First-principles data

BaAl2GeSi (P3m1)
functional: r2SCAN
electric field gradient (EFG) V$_{zz}$ at barium nuclei: -6.01 ×10²¹ V/m²
Ba-site field-gradient asymmetry parameter: 0.00
absolute value of eQV_zz/h at the barium nucleus: 34.3 MHz
Ba NQR frequency ν$_{NQR}$ (highest line): 17.2 MHz
electric field gradient (EFG) V$_{zz}$ at germanium nuclei: -0.29 ×10²¹ V/m²
Ge-site field-gradient asymmetry parameter: 0.00

NbV$_3$O$_{10}$ (P$\bar{4}$m2)
functional: r²SCAN+rVV10
average partial charge on niobium by Bader partitioning: 2.77 e
average partial charge on vanadium by Bader partitioning: 2.34 e
average partial charge on oxygen by Bader partitioning: -0.98 e